amorphous 3:2:1 indium-gallium-zinc oxide, Ga atom (neighbours O at 1.80, 1.83 and 1.90 Å; nearest metal In at 2.95 Å; 2.37 Å from the defect) with the most spin in its sphere at an O vacancy (charge +1; the missing O was bonded to 1 In, 1 Ga and 1 Zn; nearest metals Zn at 2.1 Å, In at 2.4 Å, Ga at 2.4 Å, Ga at 2.6 Å and Zn at 3.2 Å)
functional: HSE06 on r2SCAN geometries
remark: not checked against measurements; a learned potential made the glass; this method's Ga and In couplings were 30 to 70% too small in two measured radicals; the isotropic part lacks core polarization; this form is never the stable one in HSE06
isotropic ⁶⁹Ga hyperfine coupling: 1227 MHz
principal ⁶⁹Ga hyperfine value (smallest in size): 1162 MHz
principal ⁶⁹Ga hyperfine value (middle in size): 1164 MHz
principal ⁶⁹Ga hyperfine value (largest in size): 1354 MHz

amorphous InGaZnO4 of low density (5.24 g/cm³), Ga atom (neighbours O at 1.82, 1.85 and 1.89 Å; nearest metal Zn at 3.16 Å; 1.84 Å from the defect) with the most spin in its sphere at an O vacancy (charge +1; the missing O was bonded to 2 In, 1 Ga and 1 Zn; nearest metals Ga at 1.8 Å, Zn at 2.3 Å, In at 2.4 Å, In at 3.1 Å and Ga at 3.7 Å)
functional: LAK on r2SCAN geometries
remark: not checked against measurements; a learned potential made the glass; the isotropic part lacks core polarization; this form is never the stable one in HSE06
isotropic ⁶⁹Ga hyperfine coupling: 2026 MHz
principal ⁶⁹Ga hyperfine value (smallest in size): 1960 MHz
principal ⁶⁹Ga hyperfine value (middle in size): 1961 MHz
principal ⁶⁹Ga hyperfine value (largest in size): 2157 MHz

amorphous gallium-zinc oxide (1:1 Ga:Zn), Ga atom (neighbours O at 1.81, 1.86 and 1.89 Å; nearest metal Zn at 2.54 Å; 2.2 Å from the defect) with the most spin in its sphere at an O vacancy holding one H (charge 0; as H on metal; the missing O was bonded to 1 Ga and 3 Zn; nearest metals Zn at 1.7 Å, Zn at 2.0 Å, Ga at 2.2 Å, Zn at 2.7 Å and Ga at 3.3 Å)
functional: LAK on r2SCAN geometries
remark: not checked against measurements; a learned potential made the glass; the isotropic part lacks core polarization; this form is never the stable one in HSE06
isotropic ⁶⁹Ga hyperfine coupling: 1511 MHz
principal ⁶⁹Ga hyperfine value (smallest in size): 1439 MHz
principal ⁶⁹Ga hyperfine value (middle in size): 1447 MHz
principal ⁶⁹Ga hyperfine value (largest in size): 1646 MHz

Ga2O3 (amorphous), Ga atom (neighbours O at 1.81, 1.85, 1.87 and 1.96 Å; nearest metal Ga at 2.80 Å; 4.53 Å from the defect) at an O vacancy (charge +1; the missing O was bonded to 3 Ga; nearest metals Ga at 1.7 Å, Ga at 2.3 Å, Ga at 3.1 Å, Ga at 3.3 Å and Ga at 3.6 Å)
functional: HSE06 on r2SCAN geometries
remark: not checked against measurements; a learned potential made the glass; this method's Ga and In couplings were 30 to 70% too small in two measured radicals; the isotropic part lacks core polarization; this form is never the stable one in HSE06
isotropic ⁶⁹Ga hyperfine coupling: 31.2 MHz
principal ⁶⁹Ga hyperfine value (smallest in size): 28.0 MHz
principal ⁶⁹Ga hyperfine value (middle in size): 28.2 MHz
principal ⁶⁹Ga hyperfine value (largest in size): 37.5 MHz

amorphous 1:3:2 indium-gallium-zinc oxide, Ga atom (neighbours O at 1.83, 1.84, 1.85 and 1.89 Å; nearest metal Ga at 3.12 Å; 6.7 Å from the defect) at an O vacancy holding one H (charge 0; as H on metal; the missing O was bonded to 1 In, 1 Ga and 2 Zn; nearest metals Ga at 1.6 Å, Zn at 1.9 Å, In at 2.6 Å, Zn at 2.6 Å and Zn at 3.6 Å)
functional: HSE06 on r2SCAN geometries
remark: not checked against measurements; a learned potential made the glass; it may ionize in a larger cell; this method's Ga and In couplings were 30 to 70% too small in two measured radicals; the isotropic part lacks core polarization; this form is never the stable one in HSE06
isotropic ⁶⁹Ga hyperfine coupling: 47.7 MHz
principal ⁶⁹Ga hyperfine value (smallest in size): 46.3 MHz
principal ⁶⁹Ga hyperfine value (middle in size): 46.5 MHz
principal ⁶⁹Ga hyperfine value (largest in size): 50.3 MHz

amorphous gallium-zinc oxide (5:1 Ga:Zn), Ga atom (neighbours O at 1.82, 1.86 and 1.93 Å; nearest metal Ga at 3.13 Å; 1.81 Å from the defect) with the most spin in its sphere at an O vacancy (charge +1; the missing O was bonded to 3 Ga; nearest metals Ga at 1.8 Å, Ga at 2.0 Å, Ga at 2.3 Å, Ga at 3.2 Å and Ga at 3.7 Å)
functional: LAK on r2SCAN geometries
remark: not checked against measurements; a learned potential made the glass; the isotropic part lacks core polarization; this form is never the stable one in HSE06
isotropic ⁶⁹Ga hyperfine coupling: 2425 MHz
principal ⁶⁹Ga hyperfine value (smallest in size): 2350 MHz
principal ⁶⁹Ga hyperfine value (middle in size): 2351 MHz
principal ⁶⁹Ga hyperfine value (largest in size): 2575 MHz

amorphous In-Ga-Zn oxide (In:Ga:Zn = 1:1:2), Ga atom (neighbours O at 1.82, 1.83, 1.85 and 1.88 Å; nearest metal Ga at 3.11 Å; 4.9 Å from the defect) at an O vacancy (charge +1; the missing O was bonded to 1 In, 1 Ga and 2 Zn; nearest metals Zn at 2.2 Å, Ga at 2.3 Å, In at 2.5 Å, Zn at 2.7 Å and Zn at 2.9 Å)
functional: LAK on r2SCAN geometries
remark: not checked against measurements; a learned potential made the glass; the isotropic part lacks core polarization; this form is never the stable one in HSE06
isotropic ⁶⁹Ga hyperfine coupling: 40.1 MHz
principal ⁶⁹Ga hyperfine value (smallest in size): 38.1 MHz
principal ⁶⁹Ga hyperfine value (middle in size): 38.3 MHz
principal ⁶⁹Ga hyperfine value (largest in size): 43.9 MHz

amorphous In-Ga-Zn oxide (In:Ga:Zn = 2:1:2), Ga atom (neighbours O at 1.81, 1.81 and 1.89 Å; nearest metal Zn at 3.01 Å; 1.77 Å from the defect) with the most spin in its sphere at an O vacancy (charge +1; the missing O was bonded to 1 In, 1 Ga and 1 Zn; nearest metals Ga at 1.8 Å, Zn at 1.9 Å, In at 2.4 Å, Zn at 3.3 Å and Zn at 3.4 Å)
functional: r²SCAN
remark: not checked against measurements; a learned potential made the glass; this method's Ga and In couplings were 30 to 70% too small in two measured radicals; the isotropic part lacks core polarization; this form is never the stable one in HSE06
isotropic ⁶⁹Ga hyperfine coupling: 721 MHz
principal ⁶⁹Ga hyperfine value (smallest in size): 669 MHz
principal ⁶⁹Ga hyperfine value (middle in size): 674 MHz
principal ⁶⁹Ga hyperfine value (largest in size): 819 MHz